compound	symmetry	system	method	remark	result
4H-carborundum	-	vanadium dopant on a Si site, 1×10²⁰ defects per cm³ on Si k sites of the 4H polytype, -1 charge state, 2 unpaired electrons each, excluding scattering by free carriers	PBEsol (partly with r2SCAN force constants) + T-matrix and Boltzmann transport	the same calculation in r2SCAN missed its lab check on dopants that give free carriers; leaves out scattering by the defect's spin or reorientation; from a small supercell, whose images affect the defect strongly; sensitive to a small gap between the defect's levels	mean phonon-defect scattering rate from the mass change alone (2 THz) 0.059 ns⁻¹; mean phonon-defect scattering rate from the mass change alone (3 THz) 0.34 ns⁻¹; mean phonon-defect scattering rate from the mass change alone (4 THz) 1.3 ns⁻¹; mean phonon-defect scattering rate from the mass change alone (6 THz) 15 ns⁻¹; mean phonon-defect scattering rate from the mass change alone (8 THz) 70 ns⁻¹; mean phonon-defect scattering rate from the mass change alone (12 THz) 34 ns⁻¹
beta-trisilicon tetranitride	-	Zn dopant on a Si site (Zn_Si), q = -2, defect density 1×10²⁰ cm⁻³, without phonon-carrier scattering	PBEsol (partly with r2SCAN force constants) + T-matrix and Boltzmann transport	the same calculation in r2SCAN missed its lab check on dopants that give free carriers; this method makes the pure crystal's conductivity far too high	mean phonon-defect scattering rate from the mass change alone (2 THz) 0.31 ns⁻¹; mean phonon-defect scattering rate from the mass change alone (3 THz) 2.2 ns⁻¹; mean phonon-defect scattering rate from the mass change alone (4 THz) 6.6 ns⁻¹; mean phonon-defect scattering rate from the mass change alone (6 THz) 61 ns⁻¹; mean phonon-defect scattering rate from the mass change alone (8 THz) 54 ns⁻¹; mean phonon-defect scattering rate from the mass change alone (12 THz) 43 ns⁻¹
alpha-germanium	-	substitutional Y (Y_Ge), defect charge -1, Y in a relaxed off-site position, scattering by free carriers excluded, 1e20 defects per cm³	r2SCAN + T-matrix and Boltzmann transport	this method missed its lab check on dopants that give free carriers; rough, as an atom is too loosely held to be harmonic	mean phonon-defect scattering rate from the mass change alone (0.5 THz) 0.00056 ns⁻¹; mean phonon-defect scattering rate from the mass change alone (1 THz) 0.010 ns⁻¹; mean phonon-defect scattering rate from the mass change alone (1.5 THz) 0.079 ns⁻¹; mean phonon-defect scattering rate from the mass change alone (2 THz) 0.73 ns⁻¹; mean phonon-defect scattering rate from the mass change alone (3 THz) 1.4 ns⁻¹; mean phonon-defect scattering rate from the mass change alone (4 THz) 0.55 ns⁻¹
alpha-Ga2O3	R-3c	Zn on Ga's site, charge -1, no free-carrier scattering, 1e20 defects/cm³	PBEsol (partly with r2SCAN force constants) + T-matrix and Boltzmann transport	the same calculation in r2SCAN missed its lab check on dopants that give free carriers	mean phonon-defect scattering rate from the mass change alone (1.5 THz) 0.0011 ns⁻¹; mean phonon-defect scattering rate from the mass change alone (2 THz) 0.0040 ns⁻¹; mean phonon-defect scattering rate from the mass change alone (3 THz) 0.031 ns⁻¹; mean phonon-defect scattering rate from the mass change alone (4 THz) 0.24 ns⁻¹; mean phonon-defect scattering rate from the mass change alone (6 THz) 0.42 ns⁻¹; mean phonon-defect scattering rate from the mass change alone (8 THz) 0.54 ns⁻¹